Computed values

When a neutral vacancy on the O sublattice (V$_{\mathrm{O}}$) (2-fold site) in Pb$_2$K$_2$Ge$_2$O$_7$ (P-3, no. 147) (26-site supercell, all Δμ = 0 relative to the elemental phases) is calculated with GGA-PBEsol, the defect formation energy is 3.4 eV.
We ran EAM (force field) on CoNi3 (I4/mmm) and found that its volume is 11 Å³/atom.
We ran MS1 on a neutral Ta vacancy (site 3 of 3) in Ta6Nb2CN3 (P2/m) (24-atom cell) and found that its density of states within about 0.4 eV of the Fermi level is 0.410 states/eV per atom.
We ran optPBE-vdW on an Ag substitutional on Ti (Ag$_{\mathrm{Ti}}$) (8-fold site) in pentatitanium trisilicide (Ti$_5$Si$_3$) (P6$_3$/mcm, no. 193) (on 1 of 30 sublattice sites) (remark: doubtful: it includes the strain energy of another functional's geometry) and found that its substitution energy is 2.5 eV.
When the Zn$_2$LaMg$_2$(100) surface (I4/mmm, no. 139) (film 4.3 angstroms in thickness) is calculated with GGA-PBEsol, the surface energy is 1.0 J/m2.
We ran GGA-PBEsol on BaCaO2 (#123) and found that its bulk modulus is 90 GPa.
We ran HSE12 on the (001) surface of GeSi3 (Pmmn) (10.9 Å film, hydrogen-capped) and found that its ionization energy is 5.4 eV.
When a Cs substitutional on Ba (Cs$_{\mathrm{Ba}}$) in CrBaS$_2$ (P4/nmm, no. 129) (on 1 of 8 sublattice sites) is calculated with HSE, the computed widest gap near the Fermi level is 1.044 eV, the computed gap between filled and empty levels is 1.044 eV, the net spin moment of the cell is 1 μB and the largest spin moment on one atom is 3.511 μB.
We ran GGA-PBEsol on a W substitutional on Ta (W$_{\mathrm{Ta}}$) in Mo$_2$NbTaC$_2$ (P3m1, no. 156) (on 1 of 4 sublattice sites) and found that its density of states within about 0.4 eV of the Fermi level is 0.388 states/eV per atom.
When neutral antisite Bi on the Mg sublattice (Bi$_{\mathrm{Mg}}$) (9-fold site) in Bi$_2$IrMg$_6$ (P31m, no. 157) (27 atoms/cell) is calculated with HSE, the density of states within about 0.4 eV of the Fermi level is 0.218 states/eV per atom.
When Ga$_3$InN$_2$Sb$_2$ (R3m, no. 160) is calculated with r²SCAN, the lattice constant a is 3.837 Å, the lattice constant c is 38.75 Å, the density is 6.005 g/cm³, the mean distance to the nearest neighbour is 2.250 Å and the shortest distance between two atoms is 1.909 Å.
When Sn substituting for In in La3RhIn3Si2 (P31m) (1 in 9) is calculated with r²SCAN, the substitution energy is 0.2 eV.
We ran mBEEF on a neutral vacancy on the S sublattice (V$_{\mathrm{S}}$) (site 1 of 2) in La$_8$P$_4$S$_3$ (C2/m, no. 12) (30-site supercell, all Δμ = 0 relative to the elemental phases) (remark: doubtful: it includes the strain energy of another functional's geometry) and found that its defect formation energy is 5.2 eV.
When a neutral vacancy on the Ru sublattice (V$_{\mathrm{Ru}}$) in Ga$_4$Pt$_3$RuY$_2$ (P-4m2, no. 115) (40 atoms/cell) is calculated with r²SCAN, the density of states within about 0.4 eV of the Fermi level is 0.467 states/eV per atom.
When TaW3Mo4 (Immm) is calculated with MS-B86bl, the density of states within about 0.2 eV of the Fermi level is 0.479 states/eV per atom.
We ran r²SCAN on a neutral vacancy on the Hf sublattice (V$_{\mathrm{Hf}}$) (site 2 of 2) in Al$_2$GaCuRh$_2$Hf$_3$ (Cm, no. 8) (27-site supercell, all Δμ = 0 relative to the elemental phases) and found that its defect formation energy is 3.5 eV.
When Al$_2$Ru$_4$Sc$_5$Lu (I4/mmm, no. 139) is calculated with OFR2, the density of states within about 0.4 eV of the Fermi level is 0.495 states/eV per atom.
When tetragonal diplatinum silicide is calculated with HSE, the density of states within about 0.4 eV of the Fermi level is 0.211 states/eV per atom.
When ZnNiTi$_4$ (P4/mmm, no. 123) is calculated with GGA-PBEsol, the density of states within about 0.2 eV of the Fermi level is 0.822 states/eV per atom, the shear modulus (Hill average) is 54.88 GPa, the Young's modulus (Hill average) is 145.2 GPa, the elastic constant C11 is 213.1 GPa, the elastic constant C12 is 86.35 GPa and the elastic constant C13 is 120.8 GPa.
We ran rVV10 on a Pt substitutional on S (Pt$_{\mathrm{S}}$) in beta-sulfur(VI) oxide (dopant: Pt, 12.5%) and found that its net spin moment of the cell is 2 μB and its largest spin moment on one atom is 0.481 μB.
We ran r²SCAN on the NiIr$_2$O$_6$(100) surface (P4$_2$/mnm, no. 136) (film 6.6 angstroms in thickness) and found that its density of states within about 0.2 eV of the Fermi level is 0.342 states/eV per atom, its spin polarisation near the Fermi level is -1.84 % and its largest spin moment on one atom is 1.490 μB.
We ran r²SCAN on Sn substituting for In (next to 2 As and 2 P) in In2Ga4PAs5 (Cm) (1 in 6) (remark: doubtful) and found that its substitution energy is 1.4 eV.
We ran HSE on the (110) surface of Sc4TiN5 (I4/mmm) (6.6 Å film) (remark: doubtful: it includes the strain energy of another functional's geometry) and found that its surface energy is 1.3 J/m2.
When the AgScSrSeTe$_2$(110) surface (Cmcm, no. 63) (film 8.1 angstroms in thickness) is calculated with r2SCAN+D3(BJ)-ATM, the surface energy is 0.7 J/m2.